Simulation summary

Formula, Symmetry, Theory, Result
Lu2CuPo2O6(SO4)2, P-1, r2SCAN+U, saturation magnetization 0.039 T
LaMo2O6, "P21, #4", r2SCAN+U, largest sphere-integrated spin magnetisation 1.05 μB
Y2GeO5 (yttrium oxyorthogermanate), "P21/c, #14", r2SCAN meta-GGA, conduction-band density-of-states effective mass 0.50 m0; Nc at room temperature 8.9e+18 cm^-3; CB1–CB2 separation 1.07 eV; effective mass of a hole (m*h) 3.4 m0; density-of-states mass md* for holes 7.2 m0; valence-band effective DOS at room temperature 4.9e+20 cm^-3
Ca3Mn2O6, "I4/mmm, #139", r2SCAN+U, cell volume per atom 12 Å³ per atom
NiCoP2O7 (nickel cobalt pyrophosphate), "C2, #5", r2SCAN+U, Pugh's ratio B/G 2.49; longitudinal wave speed cL 7.40 km/s; shear wave velocity 3.79 km/s; mean sound speed 4.24 km/s; Debye temperature 573 K; minimum lattice thermal conductivity κ_min 1.7 W/(m K)
ThSe2Cl2, "C2/m, #12", r2SCAN+rVV10 shifted to the HSE06 gap, calculated absorption onset relative to the band gap 0.60 eV; direct absorption edge (α = 10 μm⁻¹) 4.11 eV; α at 589 nm (direct transitions only) 0.52 per μm; limiting efficiency of a 0.5-micrometre-thick solar cell based on the direct absorption spectrum 12.5 %
K6Zn3F14, "P3, #143", r2SCAN meta-GGA, saturation magnetization 0.058 T
Zr2Ir2Au, "P4/mbm, #127", r2SCAN meta-GGA, Zr 4d PDOS per atom integrated over occupied states 3.0; EF-referenced center of mass of the occupied Zr 4d partial DOS -3.00 eV; Ir 5d PDOS per atom integrated over occupied states 8.0; EF-referenced center of mass of the occupied Ir 5d partial DOS -3.00 eV; Au 5d PDOS per atom integrated over occupied states 9.6; EF-referenced center of mass of the occupied Au 5d partial DOS -4.57 eV